Simulation summary

r²SCAN+rVV10 gives the band of the O-H stretch of hydrogen-bonded OH bonded to Si (mixed with the antisymmetric C-H stretch of CH3 bonded to N; C-H stretch of CH3 bonded to N; the lower in wavenumber of 2 such; one mode per cell) at the reacting site before the step O-Mo(NMe2)3* → O-MoH(NMe2)2* + MeN=CH2 (earlier: Mo(NMe2)4 binds at O-H and loses NMe2 as HNMe2) on α-cristobalite SiO<sub>2</sub>(101) surface with 4.9 single silanol groups per nm² (1.6 nm² cell) (remark: such values missed their lab check in r2SCAN+rVV10; rough for a hydrogen-bonded group) an anharmonic wavenumber ν̃_anh (Morse approximation) of 2764 cm⁻¹. r²SCAN+rVV10 predicts that free-standing monolayer 1H-MoS<sub>2</sub> with three empty S columns encircling one ring and one adsorbed V atom (where it lands, in a periodic sheet of 75 atoms) has an E<sub>HOMO</sub> − E<sub>vac</sub> (atom side) of -5.54 eV and a LUMO energy relative to the vacuum level on the atom's side of -5.09 eV. PBEsol on HSE06 geometries predicts that Cr on Ge's site in rutile GeO2 (P42/mnm) (charge +1, spin 1/2, about D2h symmetry, nucleus: O with 1 Cr at 1.88 Å and 2 Ge at 1.91 Å, 1.88 Å from the atom with the most spin, mean of 2 alike) has a ¹⁷O isotropic hyperfine coupling constant of 1.93 MHz, an anisotropic ¹⁷O hyperfine coupling constant b (A∥ = a + 2b) of -1.25 MHz, an oxygen-17 quadrupole coupling constant (QCC) of 5.42 MHz and a N↑ − N↓ in the atom's Voronoi cell of -0.021 electrons. PBEsol on HSE06 geometries predicts that Sn-site Cr (CrSn) in rutile SnO<sub>2</sub> (P4<sub>2</sub>/mnm) (charge +2, spin 1, about C2v symmetry, nucleus: Sn with 6 O at 2.05 to 2.16 Å, 3.73 Å from the atom with the most spin, mean of 4 alike) (remark: the isotropic part lacks core polarization) has an isotropic ¹¹⁹Sn hyperfine coupling constant A<sub>iso</sub> of -27.1 MHz and an axial component b of the tin-119 hyperfine tensor (A∥ = A<sub>iso</sub> + 2b) of -1.61 MHz. RPBE//rev-vdW-DF2 predicts that the surface reaction CCHCHC_ads → CHCHC_ads + C<sub>ads</sub> at the Al-terminated (10-11) surface of Ni<sub>2</sub>Al<sub>3</sub> (remark: not checked against measurements) has a reaction energy E<sub>rxn</sub>, non-interacting separate adsorbates of -0.44 eV. LAK on r²SCAN geometries gives an O atom (bonded to 1 Ga and 3 Zn at 1.89 to 2.09 Å) in a-GaZnO (Ga:Zn = 1:5) (defect-free, quenched sample 4) (remark: such values missed their lab check; a learned potential made the glass) a ¹⁷O quadrupolar coupling constant C_Q of -0.83 MHz. r²SCAN ΔSCF predicts that the F–As complex (F<sub>i</sub>–As<sub>Si</sub>) in 4H-SiC (P6<sub>3</sub>mc) (4H polytype, charge 0, on the Si site with 4 C at 1.88 to 1.89 Å, atom: F with 3 Si at 1.87 to 1.90 Å and 6 C at 2.26 to 2.31 Å, part of the defect) (remark: such values missed their lab check, which had only other elements) has a ΔE<sub>B</sub>(F 1s) relative to F_C (q = +1) of -2.38 eV, an initial-state contribution to the F 1s core-level shift relative to substitutional F on the C site in charge state +1 of -2.47 eV and a final-state screening term in ΔE<sub>B</sub>(F 1s) relative to F_C(q = +1) of 0.09 eV. HSE06 gives Li-site K (KLi) in ferroelectric LiNbO<sub>3</sub> (remark: a less sure level; the carriers may be the host's own; a charge may not be stable; the host's gap is unsure) a transition level ε(4+/0) measured from the VBM of 1.34 eV and a transition level ε(4+/0) measured down from the CBM of 3.79 eV. rev-vdW-DF2 gives PtF<sub>6</sub> adsorbed on Si-terminated PtSi(011) (axes b < a < c) precovered with 5.1 F per nm² (1.58 nm² cell) (remark: the surface itself rearranges; an adsorbed state may be short-lived) a shortest interfacial F–Si bond, adsorbate F to surface Si of 1.67 Å and a maximum Pt-F bond length within the adsorbate of 2.15 Å. HSE06 predicts that O_C near the interface of SiO<sub>2</sub> with the polar (0001) and (000-1) faces of 4H-SiC (4.2 Å into the 4H-SiC from interface 1, the Si face, (0001), of 4H-SiC against SiO2) (remark: one site in one model; shallow levels aren't counted) has a thermodynamically stable charge state with E<sub>F</sub> at the 4H-SiC valence band maximum of 2 e and a lowest-formation-energy charge state at the 4H-SiC conduction band minimum of 0.00 e. PBEsol+SOC + Landauer transport gives F-decorated Σ3 (111)[1-10] STGB of BCC W (interstitial, 1.44 solute atoms per nm²) (remark: the same calculation in r2SCAN missed its lab check on pure metals' clean boundaries; may not be converged) a change in specific resistance relative to the clean grain boundary of -0.070 fΩ m², a resistance-area product of 1.37 fΩ m², an average electron reflection coefficient of 52.0 % and a conductance per area from the Landauer formula of 0.3789 ×10¹⁵ S/m². rev-vdW-DF2//r²SCAN+rVV10 predicts that the etch step (*Ge)2(*GeH)GeH + NF2(g) → (*Ge)2(*GeH)Ge• + NHF2(g) (NF2• taking H) on Ge(100)-(2×1), with one H on each dimer atom (1.28 nm² cell) (remark: r2SCAN+rVV10 missed its lab check on barriers; semilocal DFT tends to lower or remove radicals' barriers) has an intrinsic activation barrier (referenced to the adsorbed reactants) of 0.11 eV, a ΔE<sub>TS</sub> vs. isolated reactants of -0.02 eV, a reverse activation energy relative to the adsorbed products of 0.48 eV and an overall energy barrier (largest increase from any state to a subsequent one, including desorption) of 0.24 eV. r2SCAN gives interstitial O in a non-crystalline In-Ga-Zn mixed oxide (In:Ga:Zn = 2:1:3 by moles of metal) (at a site where it rests at charge 0 as a peroxide ion, with O bonded to Zn at 2.01 Å, Ga at 2.13 Å, Zn at 2.39 Å, and O bonded to Zn at 1.98 Å, Zn at 2.09 Å, In at 2.50 Å, Fermi level at the conduction band minimum, against ½O2) (remark: a learned potential made the glass; not checked against measurements, and a related check on crystals missed; a single hole may be bound too weakly; one site in one model) a ΔE<sub>f</sub> (charge -1) of 0.31 eV. LAK ΔSCF on r²SCAN geometries gives an In atom (neighbours O at 2.12, 2.14, 2.15, 2.17 and 2.24 Å; H at 2.07 Å; nearest metal In at 3.18 Å; 2.07 Å from the defect) at an O vacancy holding two H (charge +2; as one H on metal and a hydroxyl; the missing O was bonded to 3 In; nearest metals In at 2.1 Å, In at 2.1 Å, In at 2.2 Å, In at 3.0 Å and In at 3.5 Å) in amorphous multicomponent oxide with In, Ga and Zn cations in a mole ratio of 4:1:1 (remark: not checked against measurements; a learned potential made the glass; the structure isn't a minimum in HSE06; without the cell's charged background, about 0.2 eV higher per unit of positive charge) a XPS chemical shift ΔE<sub>b</sub> of the In 3d level relative to its mean in the defect-free film of 0.24 eV. PBEsol gives a single Hf adatom at a close-packed step of Al(100) (remark: the same calculation in r2SCAN+rVV10 missed its lab check on metal adatoms; the adatom is metastable, as it's lower once it enters or rearranges the surface) an adsorption energy at the base of the step, with respect to an isolated atom (negative means binding) of -5.665 eV. PBE0-D3(BJ)/SMD//B3LYP-D4 predicts that the reaction of HF<sub>2</sub>⁻ with the SiGe oxide model cluster Ge(OH)<sub>3</sub>-OSiH<sub>3</sub> in water that breaks the Ge–O bond (2 further explicit waters, etchant at 1 mol/L, associative path) (remark: this method missed its lab check) has a free energy of the pre-reaction complex with respect to the isolated reactants at 25 °C of 1.2 kJ mol⁻¹, a ΔG of TS1 for Ge-F bond formation at 25 °C with respect to the separate reactants of 23.4 kJ mol⁻¹, a G(adduct intermediate) − G(separated reactants) at 25 °C of 12.5 kJ mol⁻¹, a free energy of the second transition state (Ge–O bond breaking and hydrogen transfer) with respect to the isolated reactants at 25 °C of 39.1 kJ mol⁻¹ and a ΔG of the product complex vs. separated reactants (25 °C) of -3.1 kJ mol⁻¹. r2SCAN predicts that layered hexagonal (flat-constrained) Al<sub>0.75</sub>Sc<sub>0.25</sub>N anion-doped with O on 6.25% of anion sites and charge-compensated by vacancies on 2.08% of cation sites (clamped to the wurtzite phase's (0001) plane at -1% biaxial strain, one quasi-random Al35Sc12N45O3 cell) (remark: not checked against measurements) has a lattice constant a of 3.193 Å and a c of 4.538 Å. PBEsol predicts that the band of the wag of H bonded to Mo and Si (one mode per cell) at the reacting site after the step SiH3(NiPr2) → SiH3* + NiPr2* on bare molybdenum (110) substrate (1.1 nm² cell) (remark: such values missed their lab check in r2SCAN+rVV10; the product may have lower forms) has a harmonic normal-mode frequency of 296 cm⁻¹. HISS predicts that Ti on B's site in cubic BAs (F-43m) (net spin 0 μB at charge +1 and 1 μB at charge 0, in a metastable form at charge +1) has a ΔQ in the one-dimensional configuration coordinate diagram (+1/0) of 0.58 amu^½ Å and a ΔR<sub>max</sub> between charge states +1 and 0 of 0.02 Å. PBEsol predicts that the titanium-containing Σ = 7 (321)[-111] symmetrical tilt boundary in face-centred cubic Rh (1.23 solute atoms per nm²) (remark: the same calculation in r2SCAN missed its lab check; the solute's site lies off the boundary plane) has a segregation energy at the most favorable segregation site, referenced to the lowest-energy bulk Rh site (negative means segregation is favorable) of -0.05 eV. ωB97X-D3(BJ) gives the gas-phase oxygen atom transfer reaction RhH(CO)<sub>3</sub> + N<sub>2</sub>O → RhH(O)(CO)<sub>3</sub> + N<sub>2</sub> a Hirshfeld charge of Rh in the first reactant of 0.07 e, a reacting N-O bond distance in reactant 2 of 1.18 Å, a Mayer bond order of the reacting N-O bond in the second reactant of 1.74 and a q(N) (Hirshfeld, reacting atom of reactant 2) of 0.22 e. r²SCAN+rVV10 predicts that a free-standing (-111) film of 6 cation layers cut from monoclinic (P21/c) Hf0.5Zr0.5O2 (Hf and Zr in alternate planes, bare, doped with 2 Sm for Hf and 1 O vacancy per 44 Å² cell, dopants in the outermost cation layer) (remark: not checked against measurements) has a Sm substitution energy, bixbyite-structure Sm<sub>2</sub>O<sub>3</sub> consumed and monoclinic HfO<sub>2</sub> produced of -0.476 eV per Sm and a doping-induced change in the vacuum level difference (dopant-side surface minus opposite surface) of -1.25 eV. B3LYP-D4/C-PCM predicts that the wet-etch step in which HF and H<sub>3</sub>O⁺ in water jointly break the Sc-N bond of the ScN cluster model Sc(OH)<sub>2</sub>(H<sub>2</sub>O)-NHSc(OH)<sub>2</sub>(H<sub>2</sub>O) (3 further explicit waters, etchant at 1 mol/L, its parts already together, a path on which the metal first binds the new group) (remark: this method missed its lab check; the metal has fewer neighbors than in many solids, so may react far more easily than its film; the metal may hold too few waters; ωB97M-V's barriers on metals are below measured ones; forms with a further bridge, which can be much lower, were left out) has a Gibbs free energy rise ΔG (25 °C, between the two barrier-defining points of ωB97M-V) of 49.6 kJ mol⁻¹. PBEsol gives ZnTe (zinc telluride) (F-43m) (in tension along [110], other stresses relaxed) (remark: not checked against measurements) a critical engineering strain ε<sub>c</sub> at peak tensile stress of 25 %. RPBE on r²SCAN+rVV10 geometries predicts that a shorted capacitor of polar (Pca21) Hf0.5Zr0.5O2 (111) between Ru(0001) electrodes (6 cation planes thick, ordered alloy, hcp Ru strained to fit the film, abrupt single-domain model, polarization counted from cubic fluorite, with Ta in place of the metal of the electrode's first plane at its top interface, polarized away from the top interface) (remark: the same calculation in HSE06 missed its lab check; an electrode reconstructed) has an electron barrier Φ<sub>e</sub> at the interface with negative bound polarization charge of 1.11 eV, an electron Schottky barrier height with polarization pointing toward the interface of 1.81 eV, a hole barrier Φ<sub>h</sub> at the interface with negative bound polarization charge of 3.01 eV and a φ<sub>Bp</sub> at the interface where P points from the film into the electrode of 2.31 eV. HSE06 on r²SCAN+rVV10 geometries gives polar orthorhombic (Pca21) ZrO2 with Y on 6.25% of the cation sites and W on 3.12% of the cation sites (stress-free, one quasi-random Zr29Y2WO64 cell, uniform polarization reversal through the tetragonal structure) a theoretical band-gap energy (at the transition state) of 4.29 eV. HSE06 predicts that F on O's site next to Zr on La's site in hexagonal La2O3 (P-3m1) (charge +1, spin 1/2, on the O site with 6 La at a mean 2.73 Å, about C1 symmetry, nucleus: La with 7 O at 2.37 to 2.97 Å, 3.57 Å from the atom with the most spin) (remark: hardly checked against measurements for such a metal; the isotropic part lacks core polarization) has an isotropic hyperfine constant a<sub>iso</sub> of ¹³⁹La of -7.61 MHz and an anisotropic ¹³⁹La hyperfine coupling constant b (A∥ = a + 2b) of 4.89 MHz. PBEsol ΔSCF on r²SCAN+rVV10 geometries gives a surface Ge atom (bonded to 3 Si, and to Al of the adsorbate; 0.4 Å below the adsorbate-free surface's top heavy atom) beside intact adsorbed AlCl3 on Si<sub>0.5</sub>Ge<sub>0.5</sub>(100)-p(2×2) (clean, asymmetric-dimer model) (coverage 0.82 per nm²) (remark: its lab check passed, but had no case like this; one random arrangement of the alloy; a 3p hole stands in for the 3d one) a Ge 3d5/2 core ionization energy (relative to the vacuum level of the surface with no adsorbate, calibrated using one experimental peak) of 33.84 eV and an E<sub>B</sub>(Ge 3d5/2) − E<sub>B</sub>(substrate Ge 3d5/2) of -0.09 eV. rev-vdW-DF2 gives cyclo-CCH<sub>2</sub>CH<sub>2</sub>CHCHCH<sub>2</sub>CH<sub>2</sub>CH_ads at the Ir(100) surface (remark: some starts fell apart, so it may be short-lived) a net atoms-in-molecules (AIM) charge of the adsorbate of -0.27 e, a change in work function due to adsorption of one adsorbate per 1.19 nm² of -1.26 eV and an ω<sub>max</sub> of the adsorbate (harmonic) of 2993 cm⁻¹. PBE0-D3(BJ) on r²SCAN+rVV10 geometries predicts that the reaction Si-N + H2 → Si-H + H-N of one molecule with one Si-N bond in amorphous SiCN:H dielectric whose H atomic fraction is 21% (represented by Si<sub>46</sub>N<sub>32</sub>C<sub>26</sub>H<sub>28</sub>) (at one 1.94 Å bond picked for a low transition state, with the attacked Si bonded to 2 N and 2 C, and the leaving N to 3 Si at angles of 103° and 144° to the bond) (remark: not checked against measurements; the glass is a bond-switching model; this glass's gap and easiest reactions may be those of defects) has a pre-reactive complex energy relative to the separated reactants (free molecule and empty glass) of 0.30 eV. PBEsol gives randomly located carbon interstitial defects (C_i) in CoSi<sub>2</sub> (cobalt silicide) (Fm-3m) (12.1 per 100 lattice sites, begun near sites of Co, with those atoms pushed between the sites instead) (remark: the lattice partly rebuilt itself on relaxing; a cell changed shape, which a film might not allow; not fully relaxed; cells with the interstitials begun elsewhere end lower) a D<sub>calc</sub> of 5.01 g/cm^3 and a ΔV/V<sub>0</sub> vs. the defect-free crystal with equal site count (uncertainty ≥ 0.5 percentage points) of 5.4 %. LAK with a full core hole on r²SCAN geometries predicts that an O atom (neighbours Ga at 1.79 Å (which has 4 O), Ga at 1.88 Å (4 O), Ga at 1.91 Å (5 O)) in amorphous Ga-Zn oxide (Ga:Zn = 5:1) (defect-free, quenched sample 2, 1 eV broadening, energy scale calibrated to ZnO's measured peak) (remark: not checked against measurements; a learned potential made the glass) has a σ<sub>abs</sub> at the only O K-edge peak of 1.45 Mb.